First-principles data

compound; space group; method; mean atomic volume [A^3/atom]
K5V4Mo7O31; Amm2; r²SCAN; 12